Calculated properties

r2SCAN gives Sc_{Co}[0] in ScCoIn5 (P4/mmm) (28-atom supercell) a mean radial shift ⟨Δr⟩ of the defect's first neighbours (negative if inward) of 0.145 Å and a maximum host-atom displacement of 0.145 Å.
HSE06 predicts that a (101) slab of Sc3PdGa2 (film thickness ~9 Å, {310}-oriented with respect to the parent cubic axes) has a calculated band gap E_g of 0.00 eV.
WC predicts that CaN6 (Fddd) has an E_form of -0.33 eV/atom. In the lab, CaN6 (Fddd) shows a formation enthalpy of 3.5 kcal/mol, or 0.0217 eV/atom (298 K).
r2SCAN+rVV10 gives the TaMnFeSn (110) surface (F-43m) (d_slab = 12.9 Å) a net magnetic moment μ of 1.18 μ_B/atom.